Crystal, Symmetry, Method, Result
monoclinic NbO2F, Cc, r2SCAN+rVV10, energy above the convex hull of competing phases 3 meV/atom
monoclinic Si3P2, C2/m, DFT-r2SCAN, energy above the convex hull of competing phases 38 meV/atom
orthorhombic Tc6RuRh, Amm2, DFT-r2SCAN, energy above the convex hull of competing phases 28 meV/atom; Fermi-level density of states 0.91 per eV per atom
cubic PdGa2, Fm-3m, DFT-r2SCAN, energy above the convex hull of competing phases 20 meV/atom; Fermi-level density of states 0.35 per eV per atom